Computed values

When gaseous NFCl (name: chlorofluoronitrogen) is calculated with binary-encounter-Bethe (BEB) theory on Hartree-Fock orbitals with an ωB97M-V threshold (remark: not checked against measurements), the Maxwellian-averaged ionization rate coefficient at an electron temperature of 2 eV is 5e-17 m³/s, the Maxwellian-averaged ionization rate coefficient at an electron temperature of 3 eV is 5.3e-16 m³/s, the Maxwellian-averaged ionization rate coefficient at an electron temperature of 5 eV is 4.4e-15 m³/s and the Maxwellian-averaged ionization rate coefficient at an electron temperature of 10 eV is 2.8e-14 m³/s.
We ran binary-encounter-Bethe (BEB) theory on Hartree-Fock orbitals with an ωB97M-V threshold on gaseous LaCp (name: (cyclopentadienyl)lanthanum) (remark: not checked against measurements; its ionization threshold is unsure; Hartree-Fock's electronic state may differ from DFT's; a ground state's spin is unsure; spin-contaminated) and found that its Maxwellian-averaged ionization rate coefficient at an electron temperature of 2 eV is 9.2e-15 m³/s, its Maxwellian-averaged ionization rate coefficient at an electron temperature of 3 eV is 2.8e-14 m³/s, its Maxwellian-averaged ionization rate coefficient at an electron temperature of 5 eV is 8.2e-14 m³/s and its Maxwellian-averaged ionization rate coefficient at an electron temperature of 10 eV is 2.3e-13 m³/s.
We ran binary-encounter-Bethe (BEB) theory on Hartree-Fock orbitals with an ωB97M-V threshold on gaseous Mo(NtBu)2(OH) (name: bis(tert-butylimido)(hydroxo)molybdenum) (remark: not checked against measurements; Hartree-Fock's electronic state may differ from DFT's) and found that its Maxwellian-averaged ionization rate coefficient at an electron temperature of 2 eV is 6.6e-16 m³/s, its Maxwellian-averaged ionization rate coefficient at an electron temperature of 3 eV is 5.1e-15 m³/s, its Maxwellian-averaged ionization rate coefficient at an electron temperature of 5 eV is 3.5e-14 m³/s and its Maxwellian-averaged ionization rate coefficient at an electron temperature of 10 eV is 1.9e-13 m³/s.
When gaseous GaMe(NMe2)2 (name: bis(dimethylamido)(methyl)gallium) is calculated with binary-encounter-Bethe (BEB) theory on Hartree-Fock orbitals with an ωB97M-V threshold (remark: not checked against measurements), the Maxwellian-averaged ionization rate coefficient at an electron temperature of 2 eV is 7.5e-16 m³/s, the Maxwellian-averaged ionization rate coefficient at an electron temperature of 3 eV is 4.8e-15 m³/s, the Maxwellian-averaged ionization rate coefficient at an electron temperature of 5 eV is 2.8e-14 m³/s and the Maxwellian-averaged ionization rate coefficient at an electron temperature of 10 eV is 1.4e-13 m³/s.
We ran binary-encounter-Bethe (BEB) theory on Hartree-Fock orbitals with an ωB97M-V threshold on gaseous GaCl(PH3) (name: chloro(phosphine)gallium) (remark: not checked against measurements) and found that its Maxwellian-averaged ionization rate coefficient at an electron temperature of 2 eV is 4.4e-16 m³/s, its Maxwellian-averaged ionization rate coefficient at an electron temperature of 3 eV is 3.3e-15 m³/s, its Maxwellian-averaged ionization rate coefficient at an electron temperature of 5 eV is 1.9e-14 m³/s and its Maxwellian-averaged ionization rate coefficient at an electron temperature of 10 eV is 9.2e-14 m³/s.
We ran binary-encounter-Bethe (BEB) theory on Hartree-Fock orbitals with an ωB97M-V threshold on gaseous WHCl2 (name: dichlorohydridotungsten) (remark: not checked against measurements; Hartree-Fock's electronic state may differ from DFT's) and found that its Maxwellian-averaged ionization rate coefficient at an electron temperature of 2 eV is 2.8e-16 m³/s, its Maxwellian-averaged ionization rate coefficient at an electron temperature of 3 eV is 2.3e-15 m³/s, its Maxwellian-averaged ionization rate coefficient at an electron temperature of 5 eV is 1.5e-14 m³/s and its Maxwellian-averaged ionization rate coefficient at an electron temperature of 10 eV is 8.1e-14 m³/s.
When gaseous RuFCl (name: chlorofluororuthenium) is calculated with binary-encounter-Bethe (BEB) theory on Hartree-Fock orbitals with an ωB97M-V threshold (remark: not checked against measurements; Hartree-Fock's electronic state may differ from DFT's), the Maxwellian-averaged ionization rate coefficient at an electron temperature of 2 eV is 1.2e-16 m³/s, the Maxwellian-averaged ionization rate coefficient at an electron temperature of 3 eV is 1.2e-15 m³/s, the Maxwellian-averaged ionization rate coefficient at an electron temperature of 5 eV is 9e-15 m³/s and the Maxwellian-averaged ionization rate coefficient at an electron temperature of 10 eV is 5.2e-14 m³/s.
When gaseous TeO2(OH)2 (name: dihydroxodioxotellurium) is calculated with binary-encounter-Bethe (BEB) theory on Hartree-Fock orbitals with an ωB97M-V threshold (remark: not checked against measurements), the Maxwellian-averaged ionization rate coefficient at an electron temperature of 2 eV is 5.6e-17 m³/s, the Maxwellian-averaged ionization rate coefficient at an electron temperature of 3 eV is 7e-16 m³/s, the Maxwellian-averaged ionization rate coefficient at an electron temperature of 5 eV is 6.5e-15 m³/s and the Maxwellian-averaged ionization rate coefficient at an electron temperature of 10 eV is 4.5e-14 m³/s.
We ran binary-encounter-Bethe (BEB) theory on Hartree-Fock orbitals with an ωB97M-V threshold on gaseous As(vinyl)2 (name: divinylarsenic) (remark: not checked against measurements) and found that its Maxwellian-averaged ionization rate coefficient at an electron temperature of 2 eV is 7.3e-16 m³/s, its Maxwellian-averaged ionization rate coefficient at an electron temperature of 3 eV is 4.4e-15 m³/s, its Maxwellian-averaged ionization rate coefficient at an electron temperature of 5 eV is 2.3e-14 m³/s and its Maxwellian-averaged ionization rate coefficient at an electron temperature of 10 eV is 1e-13 m³/s.
We ran binary-encounter-Bethe (BEB) theory on Hartree-Fock orbitals with an ωB97M-V threshold on gaseous ClNO (name: nitrosyl chloride) (remark: not checked against measurements) and found that its Maxwellian-averaged ionization rate coefficient at an electron temperature of 2 eV is 9.1e-17 m³/s, its Maxwellian-averaged ionization rate coefficient at an electron temperature of 3 eV is 8.9e-16 m³/s, its Maxwellian-averaged ionization rate coefficient at an electron temperature of 5 eV is 6.5e-15 m³/s and its Maxwellian-averaged ionization rate coefficient at an electron temperature of 10 eV is 3.7e-14 m³/s.
When gaseous Rh(cod) (name: (1,5-cyclooctadiene)rhodium) is calculated with binary-encounter-Bethe (BEB) theory on Hartree-Fock orbitals with an ωB97M-V threshold (remark: not checked against measurements; Hartree-Fock's electronic state may differ from DFT's), the Maxwellian-averaged ionization rate coefficient at an electron temperature of 2 eV is 1.6e-15 m³/s, the Maxwellian-averaged ionization rate coefficient at an electron temperature of 3 eV is 8.6e-15 m³/s, the Maxwellian-averaged ionization rate coefficient at an electron temperature of 5 eV is 4.3e-14 m³/s and the Maxwellian-averaged ionization rate coefficient at an electron temperature of 10 eV is 2e-13 m³/s.
We ran binary-encounter-Bethe (BEB) theory on Hartree-Fock orbitals with an ωB97M-V threshold on gaseous MgF (name: magnesium monofluoride) (remark: not checked against measurements) and found that its Maxwellian-averaged ionization rate coefficient at an electron temperature of 2 eV is 5.1e-16 m³/s, its Maxwellian-averaged ionization rate coefficient at an electron temperature of 3 eV is 2.5e-15 m³/s, its Maxwellian-averaged ionization rate coefficient at an electron temperature of 5 eV is 1e-14 m³/s and its Maxwellian-averaged ionization rate coefficient at an electron temperature of 10 eV is 3.7e-14 m³/s.
We ran binary-encounter-Bethe (BEB) theory on Hartree-Fock orbitals with an ωB97M-V threshold on gaseous InH(NMe2)2 (name: bis(dimethylamido)hydridoindium) (remark: not checked against measurements) and found that its Maxwellian-averaged ionization rate coefficient at an electron temperature of 2 eV is 8e-16 m³/s, its Maxwellian-averaged ionization rate coefficient at an electron temperature of 3 eV is 5e-15 m³/s, its Maxwellian-averaged ionization rate coefficient at an electron temperature of 5 eV is 2.8e-14 m³/s and its Maxwellian-averaged ionization rate coefficient at an electron temperature of 10 eV is 1.4e-13 m³/s.
When gaseous P(SiH3) (name: (silyl)phosphorus) is calculated with binary-encounter-Bethe (BEB) theory on Hartree-Fock orbitals with an ωB97M-V threshold (remark: not checked against measurements), the Maxwellian-averaged ionization rate coefficient at an electron temperature of 2 eV is 4.2e-16 m³/s, the Maxwellian-averaged ionization rate coefficient at an electron temperature of 3 eV is 3e-15 m³/s, the Maxwellian-averaged ionization rate coefficient at an electron temperature of 5 eV is 1.7e-14 m³/s and the Maxwellian-averaged ionization rate coefficient at an electron temperature of 10 eV is 7.4e-14 m³/s.
When gaseous Mo(C2H4) (name: (ethylene)molybdenum) is calculated with binary-encounter-Bethe (BEB) theory on Hartree-Fock orbitals with an ωB97M-V threshold (remark: not checked against measurements; Hartree-Fock's electronic state may differ from DFT's), the Maxwellian-averaged ionization rate coefficient at an electron temperature of 2 eV is 1.3e-15 m³/s, the Maxwellian-averaged ionization rate coefficient at an electron temperature of 3 eV is 6.5e-15 m³/s, the Maxwellian-averaged ionization rate coefficient at an electron temperature of 5 eV is 2.9e-14 m³/s and the Maxwellian-averaged ionization rate coefficient at an electron temperature of 10 eV is 1.1e-13 m³/s.
We ran binary-encounter-Bethe (BEB) theory on Hartree-Fock orbitals with an ωB97M-V threshold on gaseous GeMe(SiH3) (name: methyl(silyl)germanium) (remark: not checked against measurements) and found that its Maxwellian-averaged ionization rate coefficient at an electron temperature of 2 eV is 7.6e-16 m³/s, its Maxwellian-averaged ionization rate coefficient at an electron temperature of 3 eV is 4.6e-15 m³/s, its Maxwellian-averaged ionization rate coefficient at an electron temperature of 5 eV is 2.3e-14 m³/s and its Maxwellian-averaged ionization rate coefficient at an electron temperature of 10 eV is 1e-13 m³/s.
When gaseous ScBr3 (name: scandium tribromide) is calculated with binary-encounter-Bethe (BEB) theory on Hartree-Fock orbitals with an ωB97M-V threshold (remark: not checked against measurements; Hartree-Fock's electronic state may differ from DFT's), the Maxwellian-averaged ionization rate coefficient at an electron temperature of 2 eV is 3.6e-16 m³/s, the Maxwellian-averaged ionization rate coefficient at an electron temperature of 3 eV is 3.4e-15 m³/s, the Maxwellian-averaged ionization rate coefficient at an electron temperature of 5 eV is 2.3e-14 m³/s and the Maxwellian-averaged ionization rate coefficient at an electron temperature of 10 eV is 1.2e-13 m³/s.
When gaseous TeO2F (name: fluorodioxotellurium) is calculated with binary-encounter-Bethe (BEB) theory on Hartree-Fock orbitals with an ωB97M-V threshold (remark: not checked against measurements), the Maxwellian-averaged ionization rate coefficient at an electron temperature of 2 eV is 5.3e-17 m³/s, the Maxwellian-averaged ionization rate coefficient at an electron temperature of 3 eV is 6.1e-16 m³/s, the Maxwellian-averaged ionization rate coefficient at an electron temperature of 5 eV is 5.3e-15 m³/s and the Maxwellian-averaged ionization rate coefficient at an electron temperature of 10 eV is 3.5e-14 m³/s.
We ran binary-encounter-Bethe (BEB) theory on Hartree-Fock orbitals with an ωB97M-V threshold on gaseous iBu (name: isobutyl radical) (remark: not checked against measurements) and found that its Maxwellian-averaged ionization rate coefficient at an electron temperature of 2 eV is 2.7e-16 m³/s, its Maxwellian-averaged ionization rate coefficient at an electron temperature of 3 eV is 2e-15 m³/s, its Maxwellian-averaged ionization rate coefficient at an electron temperature of 5 eV is 1.3e-14 m³/s and its Maxwellian-averaged ionization rate coefficient at an electron temperature of 10 eV is 7e-14 m³/s.
When gaseous SiCl2(OSiH3) (name: dichloro(siloxo)silicon) is calculated with binary-encounter-Bethe (BEB) theory on Hartree-Fock orbitals with an ωB97M-V threshold (remark: not checked against measurements), the Maxwellian-averaged ionization rate coefficient at an electron temperature of 2 eV is 2.8e-16 m³/s, the Maxwellian-averaged ionization rate coefficient at an electron temperature of 3 eV is 2.3e-15 m³/s, the Maxwellian-averaged ionization rate coefficient at an electron temperature of 5 eV is 1.6e-14 m³/s and the Maxwellian-averaged ionization rate coefficient at an electron temperature of 10 eV is 9.1e-14 m³/s.
When gaseous InS (name: indium monosulfide) is calculated with binary-encounter-Bethe (BEB) theory on Hartree-Fock orbitals with an ωB97M-V threshold (remark: not checked against measurements), the Maxwellian-averaged ionization rate coefficient at an electron temperature of 2 eV is 7.4e-16 m³/s, the Maxwellian-averaged ionization rate coefficient at an electron temperature of 3 eV is 4.5e-15 m³/s, the Maxwellian-averaged ionization rate coefficient at an electron temperature of 5 eV is 2.2e-14 m³/s and the Maxwellian-averaged ionization rate coefficient at an electron temperature of 10 eV is 8.5e-14 m³/s.
When gaseous NbF2Cl2 (name: dichlorodifluoroniobium) is calculated with binary-encounter-Bethe (BEB) theory on Hartree-Fock orbitals with an ωB97M-V threshold (remark: not checked against measurements; Hartree-Fock's electronic state may differ from DFT's), the Maxwellian-averaged ionization rate coefficient at an electron temperature of 2 eV is 1.8e-16 m³/s, the Maxwellian-averaged ionization rate coefficient at an electron temperature of 3 eV is 1.5e-15 m³/s, the Maxwellian-averaged ionization rate coefficient at an electron temperature of 5 eV is 1.1e-14 m³/s and the Maxwellian-averaged ionization rate coefficient at an electron temperature of 10 eV is 6.6e-14 m³/s.
We ran binary-encounter-Bethe (BEB) theory on Hartree-Fock orbitals with an ωB97M-V threshold on gaseous SnH2(thf) (name: dihydrido(tetrahydrofuran)tin) (remark: not checked against measurements) and found that its Maxwellian-averaged ionization rate coefficient at an electron temperature of 2 eV is 1.1e-15 m³/s, its Maxwellian-averaged ionization rate coefficient at an electron temperature of 3 eV is 6.2e-15 m³/s, its Maxwellian-averaged ionization rate coefficient at an electron temperature of 5 eV is 3e-14 m³/s and its Maxwellian-averaged ionization rate coefficient at an electron temperature of 10 eV is 1.3e-13 m³/s.
We ran binary-encounter-Bethe (BEB) theory on Hartree-Fock orbitals with an ωB97M-V threshold on gaseous NBr3 (name: nitrogen tribromide) (remark: not checked against measurements) and found that its Maxwellian-averaged ionization rate coefficient at an electron temperature of 2 eV is 3.7e-16 m³/s, its Maxwellian-averaged ionization rate coefficient at an electron temperature of 3 eV is 3.1e-15 m³/s, its Maxwellian-averaged ionization rate coefficient at an electron temperature of 5 eV is 2e-14 m³/s and its Maxwellian-averaged ionization rate coefficient at an electron temperature of 10 eV is 1e-13 m³/s.
We ran binary-encounter-Bethe (BEB) theory on Hartree-Fock orbitals with an ωB97M-V threshold on gaseous MoCl4 (name: molybdenum tetrachloride) (remark: not checked against measurements; Hartree-Fock's electronic state may differ from DFT's) and found that its Maxwellian-averaged ionization rate coefficient at an electron temperature of 2 eV is 2.8e-16 m³/s, its Maxwellian-averaged ionization rate coefficient at an electron temperature of 3 eV is 2.5e-15 m³/s, its Maxwellian-averaged ionization rate coefficient at an electron temperature of 5 eV is 1.8e-14 m³/s and its Maxwellian-averaged ionization rate coefficient at an electron temperature of 10 eV is 1e-13 m³/s.
When gaseous Mo(CO)2(NH3) (name: amminedicarbonylmolybdenum) is calculated with binary-encounter-Bethe (BEB) theory on Hartree-Fock orbitals with an ωB97M-V threshold (remark: not checked against measurements; Hartree-Fock's electronic state may differ from DFT's; a ground state's spin is unsure), the Maxwellian-averaged ionization rate coefficient at an electron temperature of 2 eV is 2.5e-15 m³/s, the Maxwellian-averaged ionization rate coefficient at an electron temperature of 3 eV is 1.1e-14 m³/s, the Maxwellian-averaged ionization rate coefficient at an electron temperature of 5 eV is 4.1e-14 m³/s and the Maxwellian-averaged ionization rate coefficient at an electron temperature of 10 eV is 1.5e-13 m³/s.
When gaseous InMe(NHMe) (name: methyl(methylamido)indium) is calculated with binary-encounter-Bethe (BEB) theory on Hartree-Fock orbitals with an ωB97M-V threshold (remark: not checked against measurements), the Maxwellian-averaged ionization rate coefficient at an electron temperature of 2 eV is 7.5e-16 m³/s, the Maxwellian-averaged ionization rate coefficient at an electron temperature of 3 eV is 4.2e-15 m³/s, the Maxwellian-averaged ionization rate coefficient at an electron temperature of 5 eV is 2.1e-14 m³/s and the Maxwellian-averaged ionization rate coefficient at an electron temperature of 10 eV is 9.5e-14 m³/s.
We ran binary-encounter-Bethe (BEB) theory on Hartree-Fock orbitals with an ωB97M-V threshold on gaseous LaCl2Br (name: bromodichlorolanthanum) (remark: not checked against measurements; Hartree-Fock's electronic state may differ from DFT's) and found that its Maxwellian-averaged ionization rate coefficient at an electron temperature of 2 eV is 3.7e-16 m³/s, its Maxwellian-averaged ionization rate coefficient at an electron temperature of 3 eV is 3.4e-15 m³/s, its Maxwellian-averaged ionization rate coefficient at an electron temperature of 5 eV is 2.3e-14 m³/s and its Maxwellian-averaged ionization rate coefficient at an electron temperature of 10 eV is 1.1e-13 m³/s.
When gaseous Hf(NH2)(NMe2)3 (name: amidotris(dimethylamido)hafnium) is calculated with binary-encounter-Bethe (BEB) theory on Hartree-Fock orbitals with an ωB97M-V threshold (remark: not checked against measurements; Hartree-Fock's electronic state may differ from DFT's), the Maxwellian-averaged ionization rate coefficient at an electron temperature of 2 eV is 1.1e-15 m³/s, the Maxwellian-averaged ionization rate coefficient at an electron temperature of 3 eV is 7.1e-15 m³/s, the Maxwellian-averaged ionization rate coefficient at an electron temperature of 5 eV is 4.1e-14 m³/s and the Maxwellian-averaged ionization rate coefficient at an electron temperature of 10 eV is 2.1e-13 m³/s.
When gaseous As(NCO)3 (name: tris(isocyanato)arsine) is calculated with binary-encounter-Bethe (BEB) theory on Hartree-Fock orbitals with an ωB97M-V threshold (remark: not checked against measurements), the Maxwellian-averaged ionization rate coefficient at an electron temperature of 2 eV is 1.4e-16 m³/s, the Maxwellian-averaged ionization rate coefficient at an electron temperature of 3 eV is 1.4e-15 m³/s, the Maxwellian-averaged ionization rate coefficient at an electron temperature of 5 eV is 1.2e-14 m³/s and the Maxwellian-averaged ionization rate coefficient at an electron temperature of 10 eV is 7.4e-14 m³/s.
We ran binary-encounter-Bethe (BEB) theory on Hartree-Fock orbitals with an ωB97M-V threshold on gaseous Si(NH2) (name: amidosilicon) (remark: not checked against measurements) and found that its Maxwellian-averaged ionization rate coefficient at an electron temperature of 2 eV is 1.1e-15 m³/s, its Maxwellian-averaged ionization rate coefficient at an electron temperature of 3 eV is 4.7e-15 m³/s, its Maxwellian-averaged ionization rate coefficient at an electron temperature of 5 eV is 1.9e-14 m³/s and its Maxwellian-averaged ionization rate coefficient at an electron temperature of 10 eV is 6.7e-14 m³/s.
When gaseous OF2 (name: oxygen difluoride) is calculated with binary-encounter-Bethe (BEB) theory on Hartree-Fock orbitals with an ωB97M-V threshold (remark: not checked against measurements), the Maxwellian-averaged ionization rate coefficient at an electron temperature of 2 eV is 8.5e-18 m³/s, the Maxwellian-averaged ionization rate coefficient at an electron temperature of 3 eV is 1.2e-16 m³/s, the Maxwellian-averaged ionization rate coefficient at an electron temperature of 5 eV is 1.4e-15 m³/s and the Maxwellian-averaged ionization rate coefficient at an electron temperature of 10 eV is 1.2e-14 m³/s.